{"compound": "BaNiS2SeTi", "space_group": "Cmcm", "method": "r2SCAN meta-GGA", "elastic shear modulus [GPa]": 28, "elastic modulus [GPa]": 73}
{"compound": "Al2Si3O8(OH)2·H2O", "space_group": "P1", "method": "r²SCAN+D4", "heat of formation [eV atom⁻¹]": -2.51}
{"compound": "Cs2CuIr(CN)6", "space_group": "Fm-3m", "method": "r²SCAN+rVV10", "heat of formation [eV atom⁻¹]": -0.11}
{"compound": "TiOsGa", "space_group": "P63/mmc", "method": "GGA-PBE", "ρ_calc [g/cm³]": 11.35, "formation energy with respect to competing phases [meV per atom]": 246, "E_coh per atom [eV atom⁻¹]": 5.72, "DOS(E_F) [per eV per atom]": 0.91}
{"compound": "Ba6N3Te", "space_group": "P63/m", "method": "r2SCAN meta-GGA", "ρ_calc [g/cm³]": 4.73, "E_coh per atom [eV atom⁻¹]": 3.76, "DOS(E_F) [per eV per atom]": 0.34}
{"compound": "ClF3MnRb", "space_group": "P-62m", "method": "r²SCAN+U", "calculated min. direct gap [eV]": 1.76}
{"compound": "F2GaHO", "space_group": "Pna21", "method": "GGA-PBE", "average volume per atom [Å^3/atom]": 10.7}
{"compound": "CdCl2-type NiO2", "method": "r²SCAN+U", "net magnetic moment μ [μB/atom]": 0.00}
{"compound": "RhTeZr", "space_group": "F-43m", "method": "GGA-PBE", "net magnetic moment μ [μB/atom]": 0.00}
{"compound": "Cl8Pd3", "space_group": "C2/m", "method": "r²SCAN+rVV10", "ρ_calc [g/cm³]": 3.80, "E_coh per atom [eV atom⁻¹]": 2.79}
{"compound": "CrO6Ti2", "space_group": "P42/mnm", "method": "r²SCAN+U", "ρ_calc [g/cm³]": 4.44}
{"compound": "CoNiSi", "space_group": "P63/mmc", "method": "r2SCAN meta-GGA", "heat of formation [eV atom⁻¹]": -0.34}
{"compound": "Au2HgS2", "space_group": "Ibam", "method": "r²SCAN+rVV10", "heat of formation [eV atom⁻¹]": -0.12}
{"compound": "DyNiSn", "space_group": "Pnma", "method": "r2SCAN meta-GGA", "heat of formation [eV atom⁻¹]": -0.71}
{"compound": "BeC2N2Sr2", "space_group": "I4/mmm", "method": "r2SCAN meta-GGA", "ρ_calc [g/cm³]": 3.42, "E_coh per atom [eV atom⁻¹]": 5.05, "DOS(E_F) [per eV per atom]": 0.279}
{"compound": "NaO4Ti2", "space_group": "P2/m", "method": "r²SCAN+U", "net magnetic moment μ [μB/atom]": 0.00}